Computed values

C4H15B11Br6Pb (P-1) | rVV10 | formation energy from the elements -0.30 eV atom⁻¹
Sr4CuAg3Zn2 (Cm) | PET-OMat-S (machine-learned potential) | average volume per atom 27.6 A^3/atom
Hg2Cd3S4Se (I-4m2) | MACE-MPA-0 (machine-learned potential) | average volume per atom 27.4 A^3/atom
La5Pb2O12 (C2/m) | BLYP (remark: doubtful: it includes the strain energy of another functional's geometry) | formation energy from the elements -2.71 eV atom⁻¹